At the ωB97M(2) with measured sublimation enthalpies level, the reaction WF6(g) + B2H6(g) → W(s) + 2 BF3(g) + 3 H2(g) (remark: the same calculation in ωB97M-V missed its lab check) shows a reaction enthalpy ΔH at T = 298 K of -4.45 eV.

At the CCSD(T) with measured sublimation enthalpies level, the reaction Ni(CH2CHCH2)Cp(g) + 4 N2H4(g) → Ni(s) + 8 HCN(g) + 9 H2(g) shows a reaction enthalpy ΔH at T = 298 K of 4.76 eV.

According to ωB97M-V with measured sublimation enthalpies, the reaction Co(EtCp)2(g) + 28 N2O(g) → Co(s) + 14 CO2(g) + 9 H2(g) + 28 N2(g) (remark: this method missed its lab check) has a reaction enthalpy ΔH at T = 298 K of -83.78 eV.

According to ωB97M(2) with measured sublimation enthalpies, the reaction Ir(acac)3(g) + 18 HCOOH(g) → Ir(s) + 33 CO(g) + 39/2 H2(g) + 9 H2O(g) (acac: acetylacetonate) (remark: the same calculation in ωB97M-V missed its lab check) has a reaction enthalpy ΔH at T = 298 K of 22.52 eV.